Calculated properties

r2SCAN meta-GGA gives an O atom (bonded to 2 In and 1 Ga; to 2 In and 2 Ga without the defect; 3.72 Å from the defect) at interstitial H (charge +1; as a hydroxyl; nearest metals Ga at 2.3 Å, In at 2.6 Å, Ga at 2.6 Å, Zn at 2.7 Å and Ga at 2.9 Å) in amorphous InGaZnO₄ (remark: not checked against measurements; a learned potential made the glass; without the cell's charged background, about 0.2 eV higher per unit of positive charge; with the core hole its sign may differ) an initial-state O 1s binding-energy shift (relative to its element's mean in the defect-free film) of 0.07 eV and an initial-state O 1s binding-energy shift (relative to the same atom without the defect) of -0.08 eV.

r2SCAN+rVV10 gives HF on an a-SiO₂ surface with an OH density of 4.1 nm⁻² (0.69 intact molecules per nm²) (remark: one small patch, and a learned potential made the glass; the surface is metastable, as it has a lower form) a net Bader charge on the adsorbate of -0.03 e and a vacuum level shift on adsorption of 0.10 eV.

PBE0-D3(BJ) on r2SCAN+rVV10 geometries gives one Cl2 molecule in a-Si₄O₅N₂ (diffusion bottleneck of a single cell, ring with 6 Si, 3 N and 3 O, center 1.85 Å from the nearest atom of the guest-free host, shortest contact d(Cl–Si) = 2.66 Å) (remark: not checked against measurements; a learned potential made the glass; for the intact gas, which may also react with the glass) a barrier to permeation (highest point of the easiest path through the glass, relative to the free gas) of 2.57 eV and a barrier to diffusion (highest point of the easiest path through the glass, relative to the lowest site) of 3.05 eV.

HSE06 hybrid DFT gives a complex of the O vacancy and the O vacancy (VO–VO) in monoclinic ZrO₂ (space group P2₁/c) (ground-state configuration in each charge state) (remark: the supercell may bias an open shell's anisotropy; not checked against measurements) a lowest principal value of the elastic dipole (positive if it expands the crystal) (charge +1, Fermi level at the valence band top) of -4.5 eV, a middle principal value of the elastic dipole (positive if it expands the crystal) (charge +1, Fermi level at the valence band top) of -3.3 eV and a highest principal value of the elastic dipole (positive if it expands the crystal) (charge +1, Fermi level at the valence band top) of 0.4 eV.

ωB97M-V/SMD//B3LYP-D4 gives Si-O bond breaking by H₃PO₄(aq) in a cluster model of HSQ (SiH(OSiH₃)₂-OSiH₃) (3 extra explicit H2O, [etchant] = 1 M, associative pathway) (remark: this method missed its lab check) a gas-phase electronic part of the Gibbs energy barrier at 25 °C of -96.1 kJ/mol, a continuum solvation part of the Gibbs energy barrier at 25 °C of 92.0 kJ/mol, a zero-point part of the Gibbs energy barrier at 25 °C of 14.7 kJ/mol, a thermal enthalpy part of the Gibbs energy barrier at 25 °C of -6.5 kJ/mol and an entropic (-TΔS) part of the Gibbs energy barrier at 25 °C of 72.7 kJ/mol.

r2SCAN meta-GGA gives Sr-doped tetragonal HfO₂ (P42/nmc, 6.25% cation substitution, 3.12% of O sites vacant for charge compensation) with dopants sequentially filling adjacent cation planes perpendicular to the b axis of the polar phase (fully relaxed Hf₃₀Sr₂O₆₂ supercell) (remark: not checked against measurements; the tetragonal cell is distorted, and is tetragonal only on average) a mean optical permittivity of 4.63.

r2SCAN+rVV10 predicts that a free-standing (1̄01) slab of monoclinic (P21/c) HfO₂ with 8 cation layers (biaxially strained by -1.5%, no adsorbates) (remark: the same calculation in HSE06 missed its lab check; the k-mesh can miss a band edge) has an ionisation energy (from the bulk band edge, mean of both faces) of 6.88 eV.

rev-vdW-DF2//r2SCAN+rVV10 gives the reaction La* + CH3CN(g) → La(CH3CN)* at a top La atom (originally bonded to 9 F) on LaF3(0001) (1.33 nm² cell) (remark: not checked against measurements) a reaction energy of the ligand's uptake of -0.57 eV.